Simulation summary

When WCu5 (Amm2) is calculated with PET-OMat-S (machine-learned potential), the formation energy per atom is 0.23 eV atom⁻¹.

When Pt4Rh (I4/m) is calculated with vdW-DF-cx (remark: doubtful: it includes the strain energy of another functional's geometry), the formation energy per atom is -0.01 eV atom⁻¹.

We ran r²SCAN on Cs2PdF3Cl (Amm2) and found that its formation energy per atom is -2.21 eV atom⁻¹.

We ran RPA@r2SCAN on niobium gallium carbide (R-3m) and found that its formation energy per atom is -0.53 eV atom⁻¹.

When Cu2MnGeSe4 (I-42m) is calculated with LDA (remark: doubtful: it includes the strain energy of another functional's geometry), the formation energy per atom is -0.15 eV atom⁻¹.

We ran HSE06 on Al4SSe5 (C2/m) (remark: doubtful: it includes the strain energy of another functional's geometry) and found that its formation energy per atom is -0.86 eV atom⁻¹.

When Nb2In (I4/mmm) is calculated with RPA@r2SCAN, the formation energy per atom is -0.04 eV atom⁻¹.

We ran rev-vdW-DF2 on La2Ti2HfZrPt4 (C222) and found that its formation energy per atom is -0.87 eV atom⁻¹.

We ran r2SCAN+D3(BJ) on SbSeBr (P3m1) (P3m1 order with 38% unlike pairs) and found that its formation energy per atom is -0.54 eV atom⁻¹.

When NiMnO2F2 (Cmmm) is calculated with RPA@r2SCAN (remark: not the ground state), the formation energy per atom is -1.74 eV atom⁻¹.

When lead orthogermanate (I4/mmm) is calculated with MACE-MPA-0 (machine-learned potential), the formation energy per atom is -1.41 eV atom⁻¹.

When W4VB6 (Cmmm) is calculated with LAK (remark: doubtful: it includes the strain energy of another functional's geometry), the formation energy per atom is -0.41 eV atom⁻¹.

We ran r2SCAN+D3(BJ) on tantalum disulfide (Fmm2) (orthorhombic Fmm2 starting geometry) and found that its formation energy per atom is -1.27 eV atom⁻¹. When TaS2 (phase not stated) is measured, the formation enthalpy is -84.6 kcal/mol, or -1.22 eV/atom (298 K).

We ran PBEsol on Co2Ag3Cu2 (C2/m) and found that its formation energy per atom is 0.29 eV atom⁻¹.

When Cu2Bi2ZrO4SeS (Cmcm) is calculated with MACE-MPA-0 (machine-learned potential), the formation energy per atom is -1.42 eV atom⁻¹.

We ran HSE06 on K3Na2Br5 (I4/mmm) (remark: doubtful: it includes the strain energy of another functional's geometry) and found that its formation energy per atom is -1.82 eV atom⁻¹.

When TaCrW (P-4m2) is calculated with r²SCAN, the formation energy per atom is 0.10 eV atom⁻¹.

We ran PET-OMat-S (machine-learned potential) on hafnium diselenide (P63/mmc) (remark: doubtful: it includes the strain energy of another functional's geometry) and found that its formation energy per atom is -1.15 eV atom⁻¹.

When HfCrAl6 (P4/mmm) is calculated with PET-OMat-S (machine-learned potential), the formation energy per atom is -0.25 eV atom⁻¹.

When In3Al2N3As2 (Cm) is calculated with PBEsol, the formation energy per atom is -0.28 eV atom⁻¹.

When TaNbCr2Mo2 (Imm2) is calculated with PBEsol, the formation energy per atom is 0.03 eV atom⁻¹.

We ran HSE06 on Pt6Al8Si (R-3) and found that its formation energy per atom is -1.09 eV atom⁻¹.

When CaY3Al8 (R3m) is calculated with AM05 (remark: doubtful: it includes the strain energy of another functional's geometry), the formation energy per atom is -0.49 eV atom⁻¹.

We ran r2SCAN+rVV10 on ZrNbSe2Te2 (P3m1) and found that its formation energy per atom is -0.99 eV atom⁻¹.